Computed values

## Nb at the Σ9 (114)[1-10] symmetric tilt grain boundary in bcc Mo, one solute atom per 0.84 nm²
r2SCAN meta-GGA results
remark: this method missed its lab check
segregation energy from a substitutional site in bulk Mo (negative if bound) (most stable site): -0.55 eV

## Cu at the Mo(110)/TiN(111) coincidence interface with Ti-terminated TiN, substituting on the most compressed Mo site, one solute atom per 0.98 nm², matched at 14:13 surface cells, rotated by 0.8°, TiN strained by 0.2% and -2.7%
r2SCAN meta-GGA results
remark: not checked against measurements; an idealized interface, with no sites tried inside the TiN
segregation energy from a substitutional site in bulk Mo (negative if bound): 0.17 eV

## Ti at the Mo(110)/bcc Ta(110) coincidence interface, substituting on the most open Mo site, one solute atom per 0.63 nm², matched at 9:8 surface cells, rotated by 19.5°, Ta strained by 1.1% and 1.1%
r2SCAN meta-GGA results
remark: not checked against measurements; an idealized interface, with no sites tried inside the Ta; an atom of the conductor has entered the other material
segregation energy from a substitutional site in bulk Mo (negative if bound): 0.87 eV

## interfacial Ti in the Mo(110)/Si₃N₄(0001) coincidence interface (beta polymorph of Si₃N₄), area per solute 1.05 nm², supercell with 15:2 surface cells, rotation angle 19.5°, in-plane strains in Si₃N₄ of 3.6% and 1.5%
DFT (PBEsol) results
remark: not checked against measurements; an idealized interface, with no sites tried inside the Si3N4
segregation energy from a substitutional site in bulk Mo (negative if bound) (most stable site): -0.53 eV

## F at the Mo(110)/N-terminated wurtzite AlN(0001̄) coincidence interface, solute substitution for Mo at a distance of 0.6 Å from the interface plane, one solute per 0.84 nm², 6:5 surface-cell coincidence, 19.5° rotation, strain on AlN 1.4% and -0.6%
r2SCAN meta-GGA results
remark: not checked against measurements; an idealized interface, with no sites tried inside the AlN
segregation energy from a substitutional site in bulk Mo (negative if bound): -3.16 eV

## In segregant at the Al-terminated Mo(110)/α-Al₂O₃(0001) coincidence interface, solute substitution for Mo at a distance of 1.5 Å from the interface plane, one solute per 0.77 nm², 11:4 surface-cell coincidence, 7.1° rotation, strain on Al₂O₃ 2.4% and -3.9%
r2SCAN meta-GGA results
remark: not checked against measurements; an idealized interface, with no sites tried inside the Al2O3; the cell's two interfaces act on each other across the thin layer
segregation energy from a substitutional site in bulk Mo (negative if bound): -0.67 eV